amorphous mixed oxide of indium, gallium and zinc in the atomic proportions 1:1:4, O atom (neighbours Ga at 1.87 Å (which has 3 O), Zn at 1.98 Å (4 O), In at 2.28 Å (5 O), In at 2.57 Å (6 O); 2.77 Å from the defect) at an O vacancy holding two H (charge 0; as two H on metals; the missing O was bonded to 2 Ga and 1 Zn; nearest metals Zn at 1.9 Å, Ga at 1.9 Å, Ga at 2.1 Å, Ga at 3.0 Å and Ga at 3.1 Å)
functional: r²SCAN
remark: such values missed their lab check; a learned potential made the glass; includes a lasting rearrangement of the glass
quadrupole coupling C_Q of ¹⁷O: 2.11 MHz
field-gradient asymmetry η: 0.81

amorphous mixed oxide of indium, gallium and zinc in the atomic proportions 10:1:1, O atom (bonded to 3 In; to 3 In and 1 Zn without the defect; 3.49 Å from the defect) at interstitial H (charge -1; as H on metal; nearest metals In at 1.8 Å, In at 1.8 Å, In at 3.2 Å, In at 3.3 Å and In at 3.5 Å)
functional: r²SCAN
remark: such values missed their lab check; a learned potential made the glass; usually not the lowest form at this charge; includes a lasting rearrangement of the glass
quadrupole coupling C_Q of ¹⁷O: 2.61 MHz
field-gradient asymmetry η: 0.41

4H-SiC [P6_3mc], pair made of an O interstitial defect and a C interstitial, in its lowest form at each charge
functional: r²SCAN
remark: not checked against measurements
lowest principal value of the elastic dipole (positive if it expands the crystal) (charge +2, Fermi level at the valence band top): 13.0 eV
middle principal value of the elastic dipole (positive if it expands the crystal) (charge +2, Fermi level at the valence band top): 15.8 eV
highest principal value of the elastic dipole (positive if it expands the crystal) (charge +2, Fermi level at the valence band top): 49.0 eV

diffusion of the Si vacancy along the (011) twin boundary in MnP-type NiSi
functional: GGA-PBEsol
remark: not checked against measurements
segregation energy from the same defect in bulk NiSi (negative if bound): -0.29 eV

O-precovered Ru(0001) (0.25 ML, hcp sites, 2×2), Br atom (bonded to 3 Ru of the surface) of reacted HBr (split into Br (on Ru) and H (on Ru)), coverage 0.99 per nm²
functional: PBEsol ΔSCF on r2SCAN+rVV10 geometries
remark: not checked against measurements; other products may be lower
core-level Br 3d5/2 binding-energy shift (relative to Br bonded to H in gaseous HBr, after adding the adsorbate-free surface's work function): -2.84 eV

monoclinic (P21/c) Hf0.5Zr0.5O2 with Te on 3.12% of the cation sites, stress-free, one quasi-random Zr16Hf15TeO64 cell
functional: HSE
remark: not checked against measurements
shortest edge of the pseudocubic cell: 5.148 Å
middle edge of the pseudocubic cell: 5.190 Å
longest edge of the pseudocubic cell: 5.326 Å

InAu2Y2 [P4/mbm], r2SCAN structure
functional: r2SCAN + Boltzmann transport with a constant mean free path
remark: this method missed its lab check; the mean Hall coefficient's sign depends on the scattering that is assumed; the bands' parts of the mean Hall coefficient nearly cancel, so unequal scattering could change even its sign; so anisotropic that a polycrystal's value can lie far from the mean
ordinary weak-field Hall coefficient at 295 K (negative if electron-like) (field along a): 0.846 ×10⁻¹⁰ m³/C
ordinary weak-field Hall coefficient at 295 K (negative if electron-like) (field along c): -1.15 ×10⁻¹⁰ m³/C
ordinary weak-field Hall coefficient at 295 K (negative if electron-like) (averaged over directions): 0.180 ×10⁻¹⁰ m³/C

tetragonal (P42/nmc) phase of Hf0.5Zr0.5O2 doped with Dy on 12.5% of cation sites, with 3.12% of the O sites vacant for charge compensation, stress-free, one quasi-random Hf14Zr14Dy4O62 cell
functional: LDA
remark: the same calculation in r2SCAN+rVV10 missed its lab check; the tetragonal cell is distorted, and is tetragonal only on average; nearer to cubic than to tetragonal
energy relative to the polar Pca21 phase: -38.9 meV per formula unit

2H-WSe2, Al interstitial defect
functional: G0W0@r2SCAN + r2SCAN+rVV10 relaxation energies
remark: a lower state may be missing; not converged with the cell's size; not checked against measurements
transition level above valence band (+2/+1): 0.16 eV

low-density amorphous structure of InGaZnO4 at 5.53 grams per cubic centimetre, In atom (neighbours O at 2.03, 2.15, 2.15 and 2.31 Å; H at 1.81 Å; nearest metal Zn at 3.16 Å; 1.81 Å from the defect) at an O vacancy holding two H (charge 0; as two H on metals; the missing O was bonded to 2 In and 2 Zn; nearest metals In at 2.0 Å, Zn at 2.2 Å, In at 2.3 Å, Zn at 2.5 Å and Zn at 3.5 Å)
functional: r²SCAN
remark: such values missed their lab check, which had only other elements; a learned potential made the glass
quadrupole coupling C_Q of ¹¹⁵In: -236 MHz
field-gradient asymmetry η: 0.67

antipolar orthorhombic (Pbca) Hf0.5Zr0.5O2 with Al on 6.25% of the cation sites and compensating vacancies on 1.56% of the O sites, clamped to the polar phase's (001) plane at -3% biaxial strain, in its own lowest orientation, one quasi-random Hf15Zr15Al2O63 cell
functional: r2SCAN+rVV10
volume per cation site: 32.53 Å³
mean in-plane stress (positive if tensile): -3.7 GPa

clean tungsten (110) surface, reaction MoCl5 → MoCl4* + Cl* at a full inhibitor layer of tris(dimethylamino)(methyl)silane (bound by SiMe(NMe2)3 → SiC5H15N2* + C2H6N*; 1.3 per nm²), less one molecule per cell,, 1.48 nm² cell
functional: r2SCAN+rVV10
remark: not checked against measurements; other bonds change too
reaction energy (from the separated reactants to the adsorbed products): -7.21 eV

gas-phase reaction SiF2(CH3)2 → C2H6 + SiF2
functional: RPBE//PBE0-D3(BJ)
remark: not checked against measurements
reaction enthalpy at 298 K: 174.3 kJ/mol

ZrHfO4 [Cmmm], S substitutional on O, on the 4j site with 2 Hf + 1 Zr neighbours at a mean 2.10 Å, with the pure elements as reservoirs
functional: HSE
remark: an unsure finite-size correction; not checked against measurements
formation energy with Fermi level at valence band top (charge +6): -7.16 eV

fluorine-passivated Si(100)-2×1 surface with one fluorine atom on each dimer atom, etch step (*Si)2SiF2 + H2O(g) → (*Si)SiF2(OH) + *SiH (H2O breaking the Si-Si back bond; once the site has reacted with 1 F2), 1.18 nm² cell
functional: transition-state theory on rev-vdW-DF2//r2SCAN+rVV10
remark: r2SCAN+rVV10 missed its lab check on barriers
log10 of the rate of crossing the barrier in s⁻¹ (from the gas at 1 Torr, per free site, 25 °C): -7.7
log10 of the rate of crossing the barrier in s⁻¹ (from the gas at 1 Torr, per free site, 250 °C): -3.7
log10 of the rate of crossing the barrier in s⁻¹ (from the gas at 1 Torr, per free site, 600 °C): -1.5
log10 of the rate constant of crossing the barrier in s⁻¹ (from the adsorbed state, 25 °C): -4.7
log10 of the rate constant of crossing the barrier in s⁻¹ (from the adsorbed state, 250 °C): 2.2
log10 of the rate constant of crossing the barrier in s⁻¹ (from the adsorbed state, 600 °C): 5.9

gas-phase reaction PbF4 → PbF3 + F
functional: r2SCAN-D4//PBE0-D3(BJ)
bond dissociation enthalpy at 298 K: 291.2 kJ/mol